DFT results

wurtzite aluminium nitride [No. 186], tungsten dopant on an aluminum site, charge 0, spin 3/2, about Cs symmetry, nucleus: Al with 4 N at 1.87 to 1.90 Å, 3.1 Å from the atom with the most spin, mean of 2 alike by PBEsol on HSE06 geometries (remark: the ground state is unsure) → ²⁷Al quadrupolar coupling constant 3.72 MHz, site spin magnetisation (Voronoi-cell integration) 0.012 electrons
α-aluminium oxide, defect pair of a magnesium dopant on an aluminum site and an yttrium dopant on an aluminum site, charge +1, spin 1, about C1 symmetry, nucleus: Al with 6 O at 1.83 to 2.01 Å, 1.88 Å from the atom with the most spin by PBEsol on HSE06 geometries → ²⁷Al quadrupolar coupling constant -2.64 MHz, site spin magnetisation (Voronoi-cell integration) -0.005 electrons